First-principles data

* MgNiW2O8 [P1]: r2SCAN+U shifted to the HSE06 gap RI (long-wavelength limit) 2.12, ε∞ 4.50, real refractive index (589 nm) 2.18, Δn (long-wavelength limit) 0.136, 589 nm birefringence 0.152, Abbe's number 27
* KPr2TaO6 [C2/m]: r2SCAN volume per atom 15 Å3/atom
* HoErNCl3 [C2/m]: r2SCAN+rVV10 b-axis hole mass mh,b 0.80 m_e
* ScTa5C5 [C2/m]: r2SCAN Sc 3d PDOS at EF (states/eV/Sc atom) 0.14, Ta 5d PDOS at EF (states/eV/Ta atom) 0.43, C 2p PDOS at EF (states/eV/C atom) 0.12
* Ni2AsP [P21/c]: r2SCAN 3p-projected electron count per P site in the occupied bands 3.6, occupied P 3p band center relative to the Fermi level -4.78 eV
* CrMoO4 [I41md]: r2SCAN+U shifted to the HSE06 gap calculated blueshift of the absorption onset from the bandgap 0.26 eV, optical absorption edge at 10 μm⁻¹ (direct transitions only) 1.99 eV, α_dir(589 nm) 11 per μm, ideal solar conversion efficiency of a 0.5 micron thick PV cell without phonon-assisted absorption 21.3 %
* GdCuAl3 [I4mm]: r2SCAN Gd 5d PDOS at EF (states/eV/Gd atom) 0.45, Gd 4f PDOS at EF (states/eV/Gd atom) 0.028, Cu 3d PDOS at EF (states/eV/Cu atom) 0.052, Al 3p PDOS at EF (states/eV/Al atom) 0.17
* W4O4(PO4)5 [Cc]: r2SCAN+U net magnetization 0.024 T